| Crystal | System | Theory | Remark | Segregation energy from the film's middle (negative if favorable) [eV per Y] |
|---|---|---|---|---|
| unsupported 6-cation-layer Hf0.5Zr0.5O2 (-111) slab cleaved from the monoclinic P21/c phase | Hf and Zr in alternate planes, bare, doped with 2 Y for Hf and 1 O vacancy per 44 Å² cell, dopants in the outermost cation layer | one-shot HSE06 on r²SCAN+rVV10 orbitals and geometries | the same calculation in r2SCAN+rVV10 missed its lab check | -1.061 |
| vacuum-separated HfO2 (101) slab containing 6 cation planes and constructed from the tetragonal structure (space group P42/nmc) | indexed on a 3.6 × 3.6 × 5.2 Å cell, bare, doped with 2 Y for Hf and 1 O vacancy per 45 Å² cell, dopants in the outermost cation layer | r²SCAN+rVV10 | this method missed its lab check; the doped film is only metastable; the doped film is only metastable with the dopants in the middle | -0.721 |
| a free-standing (101) film of 6 cation layers cut from tetragonal (P42/nmc) ZrO2 | indexed on a 3.6 × 3.6 × 5.2 Å cell, bare, doped with 2 Y for Zr and 1 O vacancy per 45 Å² cell, dopants in the second cation layer | one-shot HSE06 on r²SCAN+rVV10 orbitals and geometries | the same calculation in r2SCAN+rVV10 missed its lab check; the doped film is only metastable with the dopants in the middle | -0.437 |
| free-standing (01-12)-cut membrane of corundum-structured Al2O3 (R-3c) comprising 8 cationic layers | indexed on a 4.8 × 4.8 × 13.0 Å cell, 2×2 cell, bare, doped with 1 Y for Al per 97 Å² cell, dopants in the second cation layer | PBEsol on r²SCAN+rVV10 geometries | the same calculation in r2SCAN+rVV10 missed its lab check | -0.656 |